First-principles data

We ran r²SCAN+rVV10 on the AlBaC(10-17) surface in #166 and found that its work function is 2.72 eV.
We ran r2SCAN on the Au7Pd(114) surface in #139 and found that its work function is 5.21 eV.
We ran PBEsol on the Ba2Sb(100) surface in #139 and found that its work function is 2.47 eV.
We ran r2SCAN on the PbZr2(21-30) surface in #194 and found that its work function is 3.83 eV.